First-principles data

[RPBE] a Si dangling bond (backed by three O) near the interface of SiO2 on Si0.5Ge0.5(001) strained to Si, 3.6 Å into the amorphous SiO2 from interface 2, total charge 0, reaction: Si-F + H2O → Si-OH + HF (remark: one path at one site in one model; the products have a lower arrangement; not checked against measurements): reverse barrier = 0.48 eV, reaction energy (final less initial state) = 0.75 eV